At the r2SCAN meta-GGA level, Ca2GaRhO5 (Cmc21) (at 600 K) shows a 50% thermal conductivity accumulation frequency of 90 cm^-1 and a 90% thermal conductivity accumulation frequency of 264 cm^-1.
At the r2SCAN+U level, triclinic La5Mo2O12 (P1) shows a net magnetic moment μ of 0.00 μB per atom.